Task: estimate the rev-vdW-DF2 result for the reaction Ru(Me-amd)2(CO)2* → Ru(Me-amd)2(CO)* + CO* on Ru(0001) precovered with 7.5 O per nm² (1.59 nm² cell, Me-amd: N,N'-dimethylacetamidinate) (remark: the barrier may be far too high, as the path may not begin at the reactant's lowest pose).
Answer: TS Ru···C distance (bond cleavage) 2.76 Å, TS imaginary mode frequency with a frozen slab (absolute value) 218 cm-1, transition-state net Bader charge of the adsorbate -0.58 e and ZPE difference between transition state and initial state -0.03 eV